First-principles data

crystal & symmetry & theory & result \\
\hline
GdSnI$_{8}$O$_{23}$F & P1, no. 1 & r2SCAN+rVV10 & shear modulus 16 GPa; Young's modulus 41 GPa \\
chromium titanium nitride (Cr$_{2}$Ti$_{2}$N$_{5}$) & C2/m, no. 12 & r²SCAN & volume 9.8 Å³ per atom \\